Calculated properties

HSE06-D3(BJ)//r²SCAN+rVV10 gives the reaction O-H* + SiMe3(NHSiMe3) + H2O → O-SiMe3* + SiMe3(NH2) + H2O (first ligand exchange) on α-cristobalite SiO2(101) with 4.9 single silanols per nm² (1.63 nm² cell) a computed gap of the thin slab with its surface states (before the step) of 7.75 eV, a highest occupied level of the slab (before the step, relative to vacuum) of -9.20 eV, a lowest unoccupied level of the slab (before the step, relative to vacuum) of -1.44 eV, a computed gap of the thin slab with its surface states (after the step, with any gaseous product gone) of 6.77 eV, a highest occupied level of the slab (after the step, with any gaseous product gone, relative to vacuum) of -7.98 eV and a lowest unoccupied level of the slab (after the step, with any gaseous product gone, relative to vacuum) of -1.22 eV.

r²SCAN+rVV10 gives a gain peak (mostly the O-H stretch of OH bonded to Hf and Ru) in the infrared difference spectrum (after less before, reacting groups only, field normal to the surface, 20 cm-1 line width) of the step O-H* + Ru(EtCp)(dmpd) → O-Ru(EtCp)* + Hdmpd (dmpd = 2,4-dimethylpentadienyl) on hydroxylated monoclinic HfO2(-111), with 2.3 terminal OH and 2.3 bridging OH per nm² (1.3 nm² cell) (remark: such values missed their lab check in r2SCAN+rVV10; the product may have lower forms) a harmonic wavenumber of 3833 cm-1.